## ordered W₀.₇₅Mo₀.₂₅C (P6̄m2, No. 187)
DFT (r2SCAN) results
ΔHf: -0.23 eV atom⁻¹